Computed values

crystal & space group & case & functional & remark & result \\
\hline
Sc$_{2}$GaAlO$_{6}$ & No. 148 & - & MS0 & doubtful & conduction-band effective mass 1.90 m_0 \\
silver(II,III) oxide (010) & No. 14 & thickness t = 4.6 Å & GGA-PBEsol & - & E$_{vac}$ − E$_{F}$ 6.35 eV \\
NaYTl$_{2}$Cl$_{6}$ (11$\bar{2}$0) & No. 148 & thickness t = 15.0 Å & SOGGA & doubtful: it includes the strain energy of another functional's geometry & surface formation energy 0.25 J m⁻² \\
NbMnAs (10$\bar{1}$0) & No. 189 & thickness t = 16.7 Å & HSE06 & not the ground state & calculated E$_{gap}$ 0.00 eV \\